B substituting for C (next to 6 Hf) in Hf2ZrC2N (P3m1) (12.5% B) was studied in r²SCAN, where its electronic density of states near the Fermi level (within about 0.4 eV) equals 0.164 states/eV per atom.
Within r2SCAN+D3(BJ), V_Sb⁰ (site 1 of 2) in In₂AsSb (P1) (supercell size: 32 atoms, reference: pure elements) (remark: doubtful: it includes the strain energy of another functional's geometry) is found to have a formation energy E_f of 2.7 eV.
Hᵢ⁰ in Ba₂Mg₂Sb₃ (P1̄) (28-atom supercell) was studied in LDA (remark: doubtful), where its net spin magnetization integrated over the cell equals 0.425 μB and its max. atomic spin moment ms equals 0.117 μB.
a HfTa₅Mo₄(110) slab (P4/mmm) (slab thickness = 9.1 Å) was studied in PBEsol, where its electronic density of states near the Fermi level (within about 0.2 eV) equals 0.836 states/eV per atom.
a Fe(111) slab (Fm3̄m) (slab thickness = 7.9 Å) was studied in r²SCAN (remark: doubtful), where its max. atomic spin moment ms equals 3.067 μB.
Within r²SCAN, the (110) surface of TiNbMo2 (Fm-3m) (6.7 Å film) is found to have an electronic density of states near the Fermi level (within about 0.2 eV) of 1.125 states/eV per atom.
Within r2SCAN+rVV10, a two-dimensional (2D) nanosheet of CoSe (R3̄m) (4L) is found to have a vacuum work function of 4.5 eV.
Au_Pd in PdCu₄ (C2/m) (substituted fraction x = 1/6) was studied in r²SCAN, where its electronic density of states near the Fermi level (within about 0.4 eV) equals 0.301 states/eV per atom.
O_B in RuB₂ (Pmmn) (substituted fraction x = 1/16) was studied in r²SCAN, where its unit-cell parameter a equals 2.861 angstrom, its unit cell dimension b equals 4.718 angstrom, its cell parameter along the c axis equals 4.080 angstrom, its ⟨dNN⟩ (dopant site, 3-fold coordination) equals 1.654 angstrom and its relative change in volume per atom equals 2.186 %.
a FeBi₂HfO₆(010) slab (P2₁/c) (slab thickness = 6.0 Å) was studied in HSE06, where its E_vac − E_CBM equals 2.8 eV.
a Ga₂SiSe(110) slab (I4̄2d) (slab thickness = 10.0 Å) was studied in HSE06, where its calculated VBM–CBM gap equals 1.3 eV.
Sb_Sn in Cu₂CdSnS₃Se (Cm) (substituted fraction x = 1/4) was studied in r2SCAN+D3(BJ), where its energy of substitution equals 1.4 eV.
Within HSE06, Zn substituting for B in Ga2BP3 (Cm) (1 in 6) is found to have a calculated largest spacing between adjacent energy levels near the Fermi level of 1.641 eV and a calculated energy separation between the highest filled and lowest empty states of 0.000 eV.
Within r2SCAN+SOC, P_C (next to 5 Nb) in TiNbCN (P6̄m2) (P doping level: 8.33%) is found to have an electronic density of states near the Fermi level (within about 0.4 eV) of 0.477 states/eV per atom.
Within PBEsol, V_Pt⁰ (site 3 of 4) in Pt₉InSn₂ (P4/mmm) (24-atom supercell) is found to have an electronic density of states near the Fermi level (within about 0.4 eV) of 0.494 states/eV per atom.
C_B in Nb₂RuB₂ (P4/mnc) (substituted fraction x = 1/16) was studied in PBEsol, where its electronic density of states near the Fermi level (within about 0.4 eV) equals 0.572 states/eV per atom.
Within r2SCAN+SOC, Sc₂SbSe (Pnma) (remark: doubtful: it includes the strain energy of another functional's geometry) is found to have a ΔEf of -1.5 eV atom⁻¹.
Within HSE06, a Ca₅Ag₄Zn(101) slab (P4/mmm) (slab thickness = 14.3 Å) is found to have a vacuum work function of 3.2 eV.
Within HISS, a MgZn₃Se₃Te(112̄0) slab (P3m1) (slab thickness = 4.1 Å) is found to have a calculated minimum direct energy gap of 4.026 eV.
Within optB88-vdW, Pb substituting for Sc in AlB2-type ScB2 (P6/mmm) (1 in 8) is found to have an electronic density of states near the Fermi level (within about 0.4 eV) of 0.317 states/eV per atom.
Fe_Ir in IrCoGa₂ (Fm3̄m) (substituted fraction x = 1/8) was studied in r²SCAN (remark: doubtful), where its net spin magnetization integrated over the cell equals 5.697 μB.
V_H⁰ (site 1 of 2) in RbSiH₃ (P2₁/m) (30-atom supercell) was studied in LDA, where its net spin magnetization integrated over the cell equals 1 μB and its max. atomic spin moment ms equals 0.792 μB.
Within r²SCAN, a TlCNS(010) slab (Pbcm) (slab thickness = 13.3 Å) is found to have a calculated minimum direct energy gap of 2.640 eV.
Mn_Mg in spinel Mg₂SiO₄ (substituted fraction x = 1/16) was studied in PBEsol, where its energy of substitution equals 3.4 eV.
Within r²SCAN, Si substituting for Ga (site 1 of 2) in HfTiFe2Ir2Ga2 (P-4m2) (1 in 8) (remark: doubtful) is found to have a unit-cell parameter a of 4.279 angstrom, a cell parameter along the c axis of 6.098 angstrom, a ⟨dNN⟩ (dopant site, 8-fold coordination) of 2.610 angstrom and a relative change in volume per atom of 0.621 %.
A neutral Ce vacancy in Ce4Rh12Si (Im-3m) (34-atom cell) was studied in HSE06, where its electronic density of states near the Fermi level (within about 0.4 eV) equals 0.721 states/eV per atom.
Within MS-B86bl, a CeRuAsO(100) slab (P4/nmm) (slab thickness = 4.1 Å) (remark: doubtful) is found to have a vacuum work function of 4.0 eV.
Within rVV10, S_Cl in Hg₃As₂Cl₂ (P1̄) (substituted fraction x = 1/10) is found to have a calculated largest spacing between adjacent energy levels near the Fermi level of 0.317 eV and a calculated energy separation between the highest filled and lowest empty states of 0.000 eV.
a Mg₂Cd₃S₃Te₂(112̄0) slab (R3m) (slab thickness = 8.5 Å) was studied in HSE06, where its mean NN distance equals 2.518 angstrom, its film thickness t from the outermost nuclear positions equals 7.582 angstrom and its minimum distance between any two atoms equals 2.365 angstrom.
Hf_Pt in L12 FePt₃ (Pm3̄m) (substituted fraction x = 1/24) was studied in BEEF-vdW (remark: not the ground state; doubtful), where its net spin magnetization integrated over the cell equals 32.19 μB.
Cs3KNa2As2 (C2/m) was studied in PBEsol, where its ΔEf equals -0.3 eV atom⁻¹.
Within PBEsol, the (010) surface of M-type GdTaO4 (C2/c) (11.0 Å film) is found to have an E_vac − E_CBM of 4.5 eV.